| Compound | System | Functional | Remark | Relative Gibbs energy of the pre-reactive complex (25 °C, separated reactants as zero) [kJ/mol] | Gibbs free energy of the first intermediate (adduct) relative to the separated reactants at 25 °C [kJ/mol] | ΔG(isolated reactants → transition state 2) for cleavage of the Si–H bond at 25 °C [kJ/mol] | Gibbs free energy of the second intermediate (bond cleaved, new group on the central atom) relative to the separated reactants at 25 °C [kJ/mol] | Relative Gibbs energy of the post-reaction complex (25 °C, separated reactants as zero) [kJ/mol] |
|---|---|---|---|---|---|---|---|---|
| aqueous cleavage of the Si-H bond of Si(SiH3)(CH3)(OH)-H (a cluster model of silicon with carbon) by F⁻ | 3 added explicit waters, c(etchant) = 1 mol/L, along the associative path | PBE0-D3(BJ)/SMD//B3LYP-D4 | this method missed its lab check | 18.2 | 51.3 | 80.5 | 62.8 | -46.4 |